First-principles data

When LiAl$_{2}$B$_{4}$ (No. 71) is calculated with DFT-r2SCAN, the calculated energy band gap is 0.0 eV.
When spinel CdRh$_{2}$O$_{4}$ is calculated with DFT-r2SCAN, the calculated direct gap E$_{g}$^dir is 1.26 eV.